{"formula": "gaseous CoI(CO)3", "case": "name: tricarbonyliodocobalt", "xc": "ωB97M-V//ωB97X-D3(BJ)", "remark": "a ground state's spin is unsure", "ground-state spin multiplicity": 3}
{"formula": "gaseous Rh(NMe2)", "case": "name: (dimethylamido)rhodium", "xc": "ωB97M-V//ωB97X-D3(BJ)", "ground-state spin multiplicity": 3}